{"formula": "Zr substituting for Cu at the coincidence interface of Al-terminated θ-CuAl2(001) with two sheets of graphene", "case": "a single solute atom per 1.08 nm², 3:20 in-plane cell ratio, misoriented by 15°, graphene strained 3.5%/-0.4%", "xc": "rev-vdW-DF2", "remark": "not checked against measurements; an idealized interface, with no sites tried inside the graphene; a lower, rearranged form isn't counted", "solute segregation energy to the energetically preferred site from a substitutional site in bulk CuAl2 (negative if bound) [eV]": -0.94}
{"formula": "Mg-for-Al substitution at the Σ5 (310)[001] STGB of θ-CuAl2", "case": "solute coverage of one atom per 0.91 nm²", "xc": "RPBE", "remark": "not checked against measurements", "solute segregation energy to the energetically preferred site from a substitutional site in bulk CuAl2 (negative if bound) [eV]": -0.36}
{"formula": "Mn substituted on the Cu sublattice at the Al-terminated θ-CuAl2(001) ‖ Ta-terminated WC-type TaN(0001) coincidence interface", "case": "areal solute density 1/1.08 nm⁻², commensurate 3:15 surface cells, θ = 15°, ε(TaN) = 0.1%, -3.7%", "xc": "RPBE", "remark": "not checked against measurements; an idealized interface, with no sites tried inside the TaN", "solute segregation energy to the energetically preferred site from a substitutional site in bulk CuAl2 (negative if bound) [eV]": -0.37}